compound	symmetry	functional	remark	energy of mixing from BaGa and SrGa in the R-3m structure [meV/atom]
BaSr2Ga3	P-1	SOGGA11	doubtful	3.011